MnPtZn [P-62m] by r²SCAN -> unscreened plasma frequency 3.36 eV, RMS Fermi velocity 3.84 ×10⁵ m/s, electrical resistivity times electron MFP 18.5 ×10⁻¹⁶ Ω m², minimum plasma frequency 2.78 eV, max. plasma freq. 3.62 eV, ρλ product along the best axis 15.9 ×10⁻¹⁶ Ω m²
NiDy6Cl10 [P-1] by r2SCAN+rVV10 -> electric field gradient Vzz at Ni -1.32 ×10²¹ V/m², EFG asymmetry parameter η at the Ni site 0.73, Ni NQCC (absolute value) 5.15 MHz, highest zero-field quadrupole resonance frequency of the Ni nuclei 2.80 MHz
AlNa2KP2 [Ibam] by r2SCAN+rVV10 -> enthalpy of formation -0.61 eV atom⁻¹
Na3MnV3S8 [R-3m] by r²SCAN -> electron effective mass in the ab plane 1.8 m0, me* along c 8.6 m0
BaPtZnIn2 [P4/nmm] by r²SCAN -> unscreened plasma frequency 4.19 eV, RMS Fermi velocity 5.26 ×10⁵ m/s, electrical resistivity times electron MFP 15.8 ×10⁻¹⁶ Ω m², minimum plasma frequency 2.87 eV, max. plasma freq. 4.71 eV, ρλ product along the best axis 12.3 ×10⁻¹⁶ Ω m²
Sc2MgHf [R3m] by r²SCAN -> unscreened plasma frequency 2.28 eV, RMS Fermi velocity 2.15 ×10⁵ m/s, electrical resistivity times electron MFP 23.0 ×10⁻¹⁶ Ω m², minimum plasma frequency 1.14 eV, max. plasma freq. 2.67 eV, ρλ product along the best axis 17.4 ×10⁻¹⁶ Ω m²
LaAs3O9 [Cmcm] by r²SCAN -> electric field gradient Vzz at La -36.5 ×10²¹ V/m², EFG asymmetry parameter η at the La site 0.82, La NQCC (absolute value) 182 MHz, highest zero-field quadrupole resonance frequency of the La nuclei 36.2 MHz
InIrTi4 [C2/m] by r²SCAN -> incompressibility 146 GPa